compound  symmetry  case  method  remark  result  observed
Ta3NbC4  R-3m  neutral Ta vacancy (site 1 of 2), 32-atom cell, from the pure elements  r2SCAN+rVV10  doubtful: it includes the strain energy of another functional's geometry  formation energy 4.4 eV  -
In2Ga3BAl2P8  Pm  -  SCAN  -  electron band mass 0.34 m_e  -
W3S4Se2  Cm  sheet, 3 layers  PBE+D3(BJ)  doubtful  electron affinity 3.4 eV  -
ZrTiN (100)  Cmmm  thickness t = 10.4 Å  DFT-PBEsol  -  D(E) averaged from about 0.2 eV below to about 0.2 eV above E_F 0.684 states/eV per atom  -
ZrW3O8  P1  -  DFT-PBEsol  -  D(E) averaged from about 0.4 eV below to about 0.4 eV above E_F 0.410 states/eV per atom  -
ordered Ga0.8Al0.2Sb (100)  Imm2  thickness t = 6.6 Å  DFT (LDA)  -  ionization potential 4.8 eV  -
YSc4N5  Immm  neutral Y-on-Sc antisite (site 1 of 2), 30-atom cell, from the pure elements  DFT (LDA)  doubtful: it includes the strain energy of another functional's geometry  formation energy 0.3 eV  -
LaNi2P2  I4/mmm  S substitutional on P (SP), dopant: S, 5.56%  DFT (LDA)  -  D(E) averaged from about 0.4 eV below to about 0.4 eV above E_F 0.574 states/eV per atom  -
AlB2-type TiB2  -  -  DFT-PBEsol  -  ρλ along the c-axis 26.43 10⁻¹⁶ Ω m²  -
GeSiO4  P21  (100) surface, 4.4 Å film  PBE0@PBE  -  electron affinity 3.2 eV  -
orthorhombic tridymite (SiO2)  C2221  (110) face, thickness t = 13.2 Å  HSE06@PBE  -  ionization potential 7.9 eV  SiO2 (amorphous): ionisation energy 9.4 eV
MoP  P-6m2  S substitutional on P (SP), dopant: S, 25%  DFT-PBE  -  unit cell dimension a 3.246 angstrom; c lattice constant 3.186 angstrom; mean dopant–neighbour distance over the 6 closest atoms 2.460 angstrom; change in average atomic volume 0.106 %  -
MgO (110)  F-43m  thickness t = 8.0 Å  DFT-PBE  -  ionization potential 5.4 eV  MgO (Fm-3m): ionisation energy 9.1 eV (UPS)
ThCl4 (110)  I41/amd  thickness t = 17.9 Å  rev-vdW-DF2  -  calculated band gap 3.6 eV  -
NbMo2 (010)  Fmmm  thickness t = 6.8 Å  DFT (r2SCAN)  doubtful: it includes the strain energy of another functional's geometry  surface energy γ 2.8 J/m^2  -
GaAs (110)  -  thickness t = 18.1 Å  DFT (r2SCAN)  -  ionization potential 5.2 eV  ionisation energy 5.49 eV ((110) face, photothreshold)
SnSi3CGe3 (010)  Cm  thickness t = 9.6 Å  DFT-PBEsol  -  surface energy γ 1.2 J/m^2  -
GaBSb2  R3m  -  DFT (LDA)  doubtful  D(E) averaged from about 0.2 eV below to about 0.2 eV above E_F 0.065 states/eV per atom  -
HfNbSeSTe2  -  Bi substitutional on Se (BiSe) in a sheet, 1 out of 6  DFT-PBEsol  -  D(E) averaged from about 0.4 eV below to about 0.4 eV above E_F 0.477 states/eV per atom  -
YFe2Si2  I4/mmm  -  DFT-PBEsol  -  D(E) averaged from about 0.2 eV below to about 0.2 eV above E_F 0.886 states/eV per atom  -
CsCl-type CaTl  Pm-3m  neutral Tl vacancy, 32-atom cell, Tl-rich  r2SCAN+D4  doubtful  formation energy 1.1 eV  -
Ga2AlPSb2 (11-20)  P3m1  thickness t = 6.3 Å  RPBE  doubtful: it includes the strain energy of another functional's geometry  surface energy γ 0.4 J/m^2  -
SnGe2SiO8  Imm2  -  r2SCAN+D3(BJ)  doubtful: it includes the strain energy of another functional's geometry  formation enthalpy -2.1 eV per atom  -
O1-NiO2  P-3m1  atomically thin sheet, 1 ML  rev-vdW-DF2  -  formation enthalpy -0.8 eV per atom  -